DFT (PBEsol) predicts that Co migration by the interstitial mechanism in diamond cubic Si in Fd-3m (path: the lowest for long-range travel, charge +1) (remark: the same calculation in r2SCAN missed its lab check) has a ΔVm (> 0 if the migration barrier rises under compression) of 1.5 Å3, a rate of change of the diffusion barrier with equibiaxial tensile strain in the (001) plane, lowest value over orientations of -10 meV/%, a maximum ∂Em/∂ε_biax over orientations, (001) plane, tensile strain positive of -10 meV/%, a lowest (signed) strain coefficient of the migration energy among orientations, under uniaxial tension along [110] of -31 meV/% and a maximum strain derivative of the migration barrier over orientations, uniaxial stress along [110] (tensile strain positive) of 4 meV/%. DFT (PBEsol) predicts that diffusion of interstitial silver in polar orthorhombic HfO2 in Pca2_1 (path: the lowest for long-range travel along one line, charge +1) (remark: a rival form or path lies close; not checked against measurements) has a ΔVm (> 0 if the migration barrier rises under compression) of 2.1 Å3, a dE_m/dε for in-plane biaxial strain, (001) plane (ε > 0 in tension) of -95 meV/% and a slope of the hopping barrier versus tensile strain for uniaxial loading along [100] of -91 meV/%. DFT (PBEsol) gives the tin–vacancy pair moving on the silicon sublattice in 4H-SiC in P6_3mc (path: the lowest for long-range travel within one plane, charge -2) (remark: a rival form or path lies close; not checked against measurements) a ΔVm (> 0 if the migration barrier rises under compression) of -1.6 Å3.